formula, case, theory, remark, "E_seg at the most stable site (reference: most stable site in bulk Rh, negative = bound) [eV]"
Ti impurity in the coherent twin boundary (Σ3 [1-10](111) symmetric tilt) of FCC Rh, segregant areal density 1.33 nm^-2, RPBE, the same calculation in r2SCAN missed its lab check, -0.08